Formula & Symmetry & Theory & Calculated band gap [eV] \\
\hline
ordered Mg₀.₇₅Hg₀.₂₅Se & #215 & HSE06 & 2.3 \\
As2 Be1 Ge2 Si3 & #115 & r²SCAN & 0.9 \\